## WS2, recoiling W atom, 2H polytype, bonded to 6 S, 150-atom cell at 0 K, at r2SCAN+rVV10's lattice, kicked along [-0.32 1 -0.68 -0.47], 16° from pointing at a bonded neighbour, on a line that passes 0.7 Å from the S atom 2.3 Å ahead, one trajectory after a recoil of 18.8 eV
HSE06 on r2SCAN geometries results
remark: not checked against measurements
stored energy E_stored of the displacement damage after structural relaxation: 10.26 eV

## BN, B PKA, hexagonal BN structure, bonded to 3 N, 192-atom cell at 0 K, at r2SCAN+rVV10's lattice, kicked along [-1 0.31 0.69 0.57], 47° from pointing at a bonded neighbour, on a line that passes 0.8 Å from the N atom 4.0 Å ahead, one trajectory after a recoil of 42.8 eV
PBEsol on r2SCAN geometries results
remark: not checked against measurements; run without spin, though a magnetic state lies lower
stored energy E_stored of the displacement damage after structural relaxation: 17.31 eV

## cubic AlSb in F-43m, #216, Al PKA, bonded to 4 Sb, 144-atom cell at 0 K, kicked along [-1 1 0.2], 43° from pointing at a bonded neighbour, on a line that passes 0.6 Å from the Al atom 4.3 Å ahead, one trajectory after a recoil of 9.95 eV
RPBE on r2SCAN geometries results
remark: not checked against measurements
stored energy E_stored of the displacement damage after structural relaxation: 3.88 eV

## N2OSi2, O PKA, sinoite structure, axes c < b < a, bonded to 2 Si, 200-atom cell at 0 K, kicked along [-0.15 1 0.99], 64° from pointing at a bonded neighbour, on a line that passes 0.7 Å from the O atom 3.3 Å ahead
r2SCAN molecular dynamics results
remark: not checked against measurements
stored defect energy after relaxation (15.7 eV PKA): 8.48 eV
stored defect energy after relaxation (17.2 eV PKA): 7.38 eV

## cubic GaSb in F-43m, #216, Ga PKA, bonded to 4 Sb, 144-atom cell at 0 K, kicked about 3° off [110], 38° from pointing at a bonded neighbour, on a line that passes 0.2 Å from the Ga atom 4.3 Å ahead
r2SCAN molecular dynamics results
remark: not checked against measurements
stored defect energy after relaxation (8.29 eV PKA): 4.06 eV

## MoS2, Mo PKA, 2H polytype, bonded to 6 S, 150-atom cell at 0 K, at r2SCAN+rVV10's lattice, kicked about 3° off [-1010], 38° from pointing at a bonded neighbour, on a line that passes 1.5 Å from the S atom 1.9 Å ahead, one trajectory after a recoil of 42.8 eV
PBEsol on r2SCAN geometries results
remark: not checked against measurements; run without spin, though a magnetic state lies lower
stored energy E_stored of the displacement damage after structural relaxation: 8.83 eV

## GaInO4Zn, O PKA, layered, Ga/Zn-ordered structure, axes b < a < c, bonded to 1 Ga and 3 In, 182-atom cell at 0 K, kicked along [-0.05 1 0.05], 39° from pointing at a bonded neighbour, on a line that passes 0.5 Å from the O atom 3.3 Å ahead, one trajectory after a recoil of 15.7 eV
r²SCAN results
remark: not checked against measurements; may depend on the k-points and the cell's size
stored energy E_stored of the displacement damage after structural relaxation: 6.08 eV

## AlF3, F PKA, α-AlF3 structure, bonded to 2 Al, 176-atom cell at 0 K, kicked along [-0.74 -0.26 1 0.58], 97° from pointing at a bonded neighbour, on a line that passes 0.1 Å from the F atom 2.9 Å ahead, one trajectory after a recoil of 24.8 eV
r²SCAN results
remark: not checked against measurements
stored energy E_stored of the displacement damage after structural relaxation: 5.54 eV